compound  system  functional  remark  infrared intensity (per cell, summed over both in-plane directions) [km/mol]
α-cristobalite SiO2(101) with 4.9 single silanols per nm²  band of the Si-O stretch of OH bonded to Si (mixed with the bend of OH bonded to Si; motion of the slab's own bonds; 8 modes per cell) at the reacting site before the step In-O-H* + HfCl4 → In-O-HfCl3* + HCl (earlier: InMe3 binds at O-H and loses Me as CH4, then H2O replaces the grafted group's Me with OH, releasing CH4 (twice)), 1.6 nm² cell  PBEsol  not checked against measurements; rough, from few k-points  1000